We ran r2SCAN+rVV10 shifted to the HSE06 gap on C16H14CdO7 (space group P-1) and found that its index of refraction at 6° to the b-axis for a wavelength of 589 nm is 1.73, its index of refraction at 589 nm along a principal axis tilted 33° from a is 1.79 and its refractive index at 589 nm at 33° to the c axis is 2.15.

We ran r2SCAN+U shifted to the HSE06 gap on BaMn2V2O8 (space group I41/acd) and found that its ordinary refractive index at 589 nm is 2.23 and its refractive index n in the crystallographic c direction at λ = 589 nm is 2.20.

When Cs3Ti2Br9 (space group Cmc21) is calculated with r2SCAN+U+rVV10 shifted to the HSE06 gap, the a-axis refractive index at 589 nm is 1.97, the refractive index along the b axis at 589 nm is 1.94 and the refractive index n in the crystallographic c direction at λ = 589 nm is 1.98.

We ran r2SCAN shifted to the HSE06 gap + SOC on ordered Cs0.5Rb0.5PbF3 (space group Amm2) and found that its a-axis refractive index at 589 nm is 1.73, its refractive index along the b axis at 589 nm is 1.71 and its refractive index n in the crystallographic c direction at λ = 589 nm is 1.70.

We ran r2SCAN+rVV10 shifted to the HSE06 gap on ordered Rb0.5K0.5CdP (space group P-3m1) and found that its ordinary refractive index at 589 nm is 3.13 and its refractive index n in the crystallographic c direction at λ = 589 nm is 2.43.

We ran r2SCAN+U shifted to the HSE06 gap on Mn3Sb(PO4)4 (space group Pm) and found that its refractive index along the b axis at 589 nm is 1.74, its index of refraction at 589 nm along a principal axis tilted 36° from a is 1.86 and its refractive index at 589 nm at 37° to the c axis is 2.11.

We ran r2SCAN shifted to the HSE06 gap on CsTlBe2F8 (space group C2/m) and found that its refractive index along the b axis at 589 nm is 1.44, its refractive index at 589 nm normal to the bc plane is 1.45 and its refractive index n in the crystallographic c direction at λ = 589 nm is 1.46.

When TlGeBrF2 (space group P21/m) is calculated with r2SCAN+rVV10 shifted to the HSE06 gap, the n(589 nm) nearly ⊥ ab is 1.94, the refractive index along the b axis at 589 nm is 1.99 and the index of refraction at 589 nm along a principal axis tilted 5° from a is 2.29.

When YH2Br (space group P-3m1) is calculated with r2SCAN+rVV10 shifted to the HSE06 gap, the ordinary refractive index at 589 nm is 2.47 and the refractive index n in the crystallographic c direction at λ = 589 nm is 2.22.

When Cs2PdBrCl5 (space group I4mm) is calculated with r2SCAN+rVV10 shifted to the HSE06 gap, the ordinary refractive index at 589 nm is 2.22 and the refractive index n in the crystallographic c direction at λ = 589 nm is 2.36.

We ran r2SCAN+U shifted to the HSE06 gap on Ca2MnPuO6 (space group R-3) and found that its ordinary refractive index at 589 nm is 3.25 and its refractive index n in the crystallographic c direction at λ = 589 nm is 3.07.

When Cd4MnSe5 (space group I-4) is calculated with r2SCAN+rVV10 shifted to the HSE06 gap, the ordinary refractive index at 589 nm is 2.71 and the refractive index n in the crystallographic c direction at λ = 589 nm is 2.72.